Simulation summary

formula & space group & theory & energy of mixing from In3Ga2As3Sb2 and In3Ga2P3Sb2 in the I-4m2 structure [meV/atom] \\
\hline
monoclinic Ga$_4$In$_6$AsP$_5$Sb$_4$ & C2 & GAM & 4.491 \\